DFT results

| crystal | case | method | remark | log10 of net reaction events per site per second at 150 °C, disregarding competing reactions | log10 of net reaction events per site per second at 250 °C, disregarding competing reactions | log10 of net reaction events per site per second at 350 °C, disregarding competing reactions |
|---|---|---|---|---|---|---|
| a-SiO2 slab with 4.1 surface OH per nm² | reaction O-H* + Ru(C6H6)(chd) → O-Ru(C6H6)(chd·H)* (Ru(C6H6)(chd) = (benzene)(1,3-cyclohexadiene)ruthenium) at a full inhibitor layer of bis(dimethylamino)dimethylsilane (bound by SiMe2(NMe2)2 + H* → SiC4H12N* + C2H7N; 2.1 per nm²), 1.45 nm² supercell, gas pressure 10 Pa | transition-state theory on rev-vdW-DF2//r²SCAN+rVV10 | not checked against measurements; one patch of a glass that a learned potential made; the product can fall back, so it assumes a further step that takes 1 s; the slab has a lower form; with estimated vibrations | -26.3 | -24.2 | -22.7 |
| Ru (0001), bare | reaction HfCp(NMe2)3 → C11H22HfN3* + H* (by C-H scission; HfCp(NMe2)3 = (cyclopentadienyl)tris(dimethylamido)hafnium) at a full inhibitor layer of 1-hexyne (bound by BuCCH → C6H9* + ½ H2; 6.3 per nm²), less one molecule per cell,, 1.57 nm² supercell, gas pressure 10 Pa | transition-state theory on rev-vdW-DF2//r²SCAN+rVV10 | not checked against measurements; from a constrained structure, not a true saddle; the final products' energy is unknown; with estimated vibrations | -64.4 | -53.5 | -46.0 |